First-principles data

Fe5Ir (space group Amm2), +0.75% shear strain between [100] and [001] by SOGGA11 (remark: doubtful: the cell isn't fully relaxed) → net magnetization 0.01 μB per atom
MnRuPt6 (space group Fm-3m) by r2SCAN meta-GGA → largest local magnetic moment (spin contribution) 4.146 μ_B
LiVPtZn (space group F-43m) by DFT (PBEsol) (remark: without LO-TO splitting) → top zone-centre optical mode 433 cm^-1
Ge3InO (space group Cmcm) by MACE-MPA-0 (machine-learned potential) (remark: without LO-TO splitting) → top zone-centre optical mode 183 cm^-1
BaSrZrMnO6 (space group F-43m), up-up-down spin configuration by HISS → largest local magnetic moment (spin contribution) 2.627 μ_B, energy relative to the ferromagnetically initialized state -8.385 meV per Mn atom
BaHfAsPO8 (space group Cm), +2.4% biaxial strain in the (100) plane by HSE06 hybrid DFT → calculated band-gap energy 6.30 eV
Ga4AlInN6 (space group Cmmm), uniaxially strained by +1.6% along [001], zero transverse strain by TASK → calculated band-gap energy 1.34 eV
Cu2ScIn5P4S4 (space group I-42m) by DFT (PBEsol) → formation enthalpy -0.42 eV/atom
Nb2MnTe4 (space group C2/m), FM configuration by HSE06 hybrid DFT → calculated band-gap energy 0.00 eV
molybdenite (MoS2) (space group P6_3/mmc), at 2 GPa by DFT-LDA (remark: doubtful: it includes the strain energy of another functional's geometry) → ΔH relative to the 1T polytype -275.4 meV atom⁻¹
Ti4AsSb2Bi (space group P2/m) by DFT (PBEsol) → ⟨dNN⟩ (Ti site, 6-fold coordination) 2.740 Å
Li5CoSeO2 (space group P4/mmm) by r2SCAN meta-GGA → volume per atom 13.1 Å³/atom
CuAuLi8 (space group I4_1/a), biaxially strained by +0.5% in the (001) plane by r2SCAN+SOC → N(E) within ~0.4 eV of EF 0.340 states/eV per atom
ordered Ga0.6Al0.4As (space group I-4m2), under biaxial strain of +2% in the (001) plane, other dimensions fixed by DFT (PBEsol) → calculated minimum direct energy gap 0.584 eV; vs measured: Ga0.6Al0.4As (alloy, F-43m): band gap 1.92 eV (film, 296 K, band-edge photoluminescence peak energy, composition by AES)
Li2AgAsI6 (space group R-3), at 4 GPa by HSE06 hybrid DFT → volume strain εV -13.40 %
Nb4Ni3 (space group P6/mmm), constrained to the Nb4Au3 lattice by PET-OMat-S (machine-learned potential) → shear modulus (VRH average) 53.15 GPa, Young's modulus E in the Hill approximation 133.8 GPa, C11 150.0 GPa, C12 57.57 GPa, C13 47.91 GPa, C33 239.3 GPa
ordered Pd3Te0.5Se3.5 (space group Cm) by r2SCAN+rVV10 → N(E) within ~0.4 eV of EF 0.390 states/eV per atom
TiCuPtAl (space group F-43m) by DFT (PBEsol) → volume per atom 14.1 Å³/atom
wurtzite CdTe (space group P63mc), +1.2% shear strain between [11-20] and [1-100] by rSCAN → directional harmonic mean hole mass ⟨1/mh*⟩⁻¹ 0.251 m0, total energy per atom referenced to zero strain 0.196 meV atom⁻¹, shearing stress 0.159 GPa; vs measured: unstrained CdTe (F-43m): hole mass 0.72 m_e
Mg3WAu12 (space group P4/mmm) by EAM (force field) → C44 41.59 GPa, Voigt-Reuss-Hill Poisson ratio ν_VRH 0.404, polycrystalline longitudinal elastic wave velocity vl 3.238 km/s, transverse sound velocity vt of the polycrystalline aggregate 1.300 km/s, Debye temperature ΘD from the average sound velocity 168.4 K
Pb2HgSSe2 (space group I4mm) by r2SCAN meta-GGA → calculated band-gap energy 0.00 eV
Co2WAl3 (space group P-4m2) by r2SCAN meta-GGA → N(E) within ~0.2 eV of EF 0.897 states/eV per atom, shear modulus (VRH average) 47.43 GPa, Young's modulus E in the Hill approximation 128.9 GPa, C11 248.4 GPa, C12 109.5 GPa, C13 108.9 GPa
Ti3MoGe2 (space group P-3m1) by revTPSS (remark: doubtful: it includes the strain energy of another functional's geometry) → formation enthalpy -0.61 eV/atom
cubic WO3, at 10 GPa by MS-B86bl → calculated band-gap energy 0.74 eV; vs measured: WO3 (phase not stated) at ambient pressure: band gap 2.7 eV (indirect, approximate)